Simulation summary

optB86b-vdW predicts that AlNbN (space group No. 129) has a density of states within about 0.2 eV of the Fermi level of 0.380 states/eV per atom.
GFN1-xTB (tight binding) predicts that Pt$_3$S$_2$Se$_4$ (space group No. 8) (under uniaxial strain of +2% in the [001] direction) (remark: doubtful: it relaxed to a cell whose proportions differ from the given one's by over 8%) has a density of states within about 0.2 eV of the Fermi level of 0.072 states/eV per atom, an energy relative to the unstrained cell of 0.095 meV/atom and a uniaxial stress, positive in tension of 0.078 GPa.
PBEsol gives RuAg (space group Cmmm) (on the lattice of CoAg) a density of states within about 0.2 eV of the Fermi level of 1.370 states/eV per atom and a mean Fermi velocity of 3.476 10⁵ m/s.
PBE+D3(BJ) predicts that 1T-PtSe$_2$ (space group No. 164) (under uniaxial strain of -1.2% in the [1-100] direction) has a density of states within about 0.2 eV of the Fermi level of 0.234 states/eV per atom, an energy relative to the unstrained cell of 1.211 meV/atom and a uniaxial stress, positive in tension of -1.615 GPa.